Simulation summary

With r2SCAN+rVV10//rev-vdW-DF2, we obtain for the reaction NH3* → NH2* + H* on Ru(10-15) precovered with 1.2 dmpd per nm² (1.69 nm² cell, dmpd: 2,4-dimethylpentadienyl) (remark: the same calculation in rev-vdW-DF2 missed its lab check on clean surfaces' barriers; any barrier to entering the layer is left out) a transition-state energy referenced to the vapour-phase reactant of -0.43 eV.
Calculations on Ga on As's site next to N on As's site in zinc-blende GaAs (space group F-43m) (in its lowest form at each charge) with DD-r2SCAN (remark: the spin is unsure) yield a P_min (q = 0), lowest principal value of the elastic dipole tensor Pij (P > 0 for expansion) of -13.5 eV, an intermediate principal elastic dipole component, charge 0 (sign convention: positive = expansive) of -12.5 eV and a P1 in the 0 charge state (elastic dipole principal values ordered P1 ≥ P2 ≥ P3, positive for dilatation of the crystal) of -8.5 eV.
Calculations on Pt on W's site in amorphous W64B20N16 (mean over sites) with PBEsol on r2SCAN geometries (remark: not checked against measurements; a learned potential made the glass) yield an E_sub with μ_Pt and μ_W set to the bulk elements of 0.24 eV.
Calculations on the reaction La-O-H* + Ti(OMe)4 → La-O-Ti(OMe)3* + MeOH (next cycle's ligand exchange; following O-H* + LaCp3 → O-La(C5H5)2* + CpH and then O-La(C5H5)2* + H2O → O-La(C5H5)(OH)* + CpH and then O-La(C5H5)(OH)* + H2O → O-La(OH)2* + CpH; the grafted La is bonded to two O and two OH of the surface) on α-cristobalite SiO2(101) with a single-silanol surface concentration of 4.9 × 10¹⁴ cm⁻² (periodic cell with a 1.63 nm² cross section) with r2SCAN+rVV10 (remark: the starting surface has a lower form) yield an energy of the slab's highest occupied state with respect to vacuum after reaction and desorption of any gaseous byproduct of -6.65 eV, a lowest unoccupied energy level of the product slab with respect to vacuum, without any gaseous by-product of -1.70 eV and a change in outward dipole moment per cell from the pre-reaction to the post-reaction surface (any gaseous product removed) of 0.36 e Å.
Calculations on Ge_2O≡Ge dangling bond near the Ge(001)/Al2O3 interface (0.9 Å into the Ge from interface 1, the upper (001) face of Ge against Al2O3, total charge -1, reaction: Ge-H + H in a bond of the channel → bare Ge + H2) with HSE06 + transition-state theory with a kT/h prefactor (remark: one path at one site in one model; the reactants have a lower arrangement; not checked against measurements) yield a decadic logarithm of the forward rate constant in 1/s, corrected for zero-point energy, at 125 °C of 6.8 and a decadic logarithm of the forward rate constant in 1/s, corrected for zero-point energy, at 400 °C of 9.5.
With HSE06 on r2SCAN geometries, we obtain for an In atom (bonded to 5 O; 3.69 Å from the defect) at an O vacancy (charge 0; the missing O was bonded to 3 In and 1 Ga; nearest metals Ga at 1.7 Å, In at 1.9 Å, In at 2.4 Å, In at 2.9 Å and In at 3.5 Å) in a-InGaZnO (In:Ga:Zn = 10:1:1) (remark: such values missed their lab check, which had only other elements; a learned potential made the glass) a quadrupole coupling constant C_Q of ¹¹⁵In of 170 MHz.
Calculations on B on N's site next to B on N's site in h-BN (space group P63/mmc) (at the measured lattice, charge +1, spin 1/2, about Cs symmetry, nucleus: B with 4 B at 1.56 to 1.81 Å, part of the defect and with the most spin, mean of 2 alike) with HSE06 yield a CQ(¹¹B) of 4.38 MHz, an EFG asymmetry parameter η of 0.86, a ∫(ρ↑ − ρ↓) dV over the atom's Voronoi cell of 0.251 electrons, a s-projected spin magnetization within the atom's PAW sphere of 0.008 electrons and an atomic p spin population ρp (PAW sphere) of 0.118 electrons.
Calculations on an O atom (bonded to 2 In and 2 Ga; 3.66 Å from the defect) at an O vacancy holding one H (charge +1; as H on metal; the missing O was bonded to 2 In and 2 Ga; nearest metals Ga at 1.6 Å, In at 2.2 Å, In at 2.3 Å, Ga at 2.6 Å and Ga at 3.6 Å) in indium gallium oxide (amorphous, 1 In per 1 Ga) with r²SCAN (remark: not checked against measurements; a learned potential made the glass; without the cell's charged background, about 0.2 eV higher per unit of positive charge; with the core hole its sign may differ) yield an initial-state contribution to the O 1s binding energy shift from the average over O atoms in the defect-free film of -0.12 eV and a defect-induced initial-state shift in the O 1s binding energy of the same atom of -0.03 eV.